Simulation summary

[r2SCAN meta-GGA] Ba3Pd2Zn4 in C2/m, Mg substituting for Zn (next to 1 Pd and 2 Zn), 1 in 12: energy of substitution = 0.46 eV
[r2SCAN meta-GGA] wolframite-type gallium orthotantalate in P2/c, hafnium substituting for gallium (HfGa), 12.5% Hf doping: length of lattice vector a = 4.629 Å, cell length b = 5.592 Å, unit-cell edge length c = 5.007 Å, average distance from the impurity site to the 6 nearest atoms = 2.072 Å, change in average atomic volume = 1.892 %
[HSE06 hybrid DFT] VTi2HfSi8 in P1, neutral vanadium-on-silicon antisite (next to 2 Hf, 2 Si, 2 Ti and 2 V), supercell of 36 atoms: density of electronic states g(E) within roughly 0.4 eV on either side of the Fermi level = 0.263 states/eV per atom
[DFT (PBEsol)] Li3K2I5 in C2/m, magnesium substituting for lithium (MgLi) (4-fold site), on 1 of 9 sublattice sites: computed widest DOS gap near the Fermi level EF = 2.814 eV, computed ε(lowest unoccupied) − ε(highest occupied) = 0.335 eV
[HISS] WMo7 in R-3m: density of electronic states g(E) within roughly 0.4 eV on either side of the Fermi level = 0.398 states/eV per atom
[PET-MAD-S 1.6 (machine-learned potential)] L12 Pt3In in Pm-3m: E_f = -0.44 eV atom⁻¹
[r2SCAN-L] actinium oxychloride in P4/nmm, neutral chlorine-site vacancy (VCl), supercell of 24 atoms: total magnetic moment per cell = 1 μ_B, largest local magnetic moment (spin contribution) = 0.026 μ_B
[PBEsol+D3(BJ)] In5CsS8 in C2/m: computed widest DOS gap near the Fermi level EF = 1.334 eV, computed ε(lowest unoccupied) − ε(highest occupied) = 1.334 eV
[r2SCAN meta-GGA] Al3CuY3Ge2(10-10) surface in P-62m, t_film = 18.1 Å: WF = 2.98 eV
[SevenNet-0 (machine-learned potential)] Al5CuPtSr in Imm2 (remark: without LO-TO splitting): top zone-centre optical mode = 405 cm-1
[HSE06 hybrid DFT] TiCdTeO6 in P312: atomic volume = 12.4 Å^3/atom
[revTPSS] Ga2Nb4BC in P-31m (remark: doubtful: it includes the strain energy of another functional's geometry): E_mix (ref. Nb2GaC and Nb2GaB, both P63/mmc) = -17.02 meV atom⁻¹
[PET-MAD-S 1.6 (machine-learned potential)] IrCa4(001) surface in I41/amd, t_film = 6.1 Å: surface energy per unit area = 0.53 J/m2
[HSE06+BSE] K2NiF4-type calcium orthosilicate(001) surface, t_film = 5.8 Å: EB of the lowest-lying direct exciton = 1.447 eV, energy of the first bright exciton = 2.835 eV
[DFT (PBEsol)] ZnHgMg2Te4 in Pm, neutral magnesium-site vacancy (VMg) (site 1 of 2), 32-atom simulation cell, with respect to the elemental phases: formation enthalpy = 3.42 eV
[BEEF-vdW] Ni2Co3Ru2 in R3m (remark: doubtful: it includes the strain energy of another functional's geometry): E_f = 0.16 eV atom⁻¹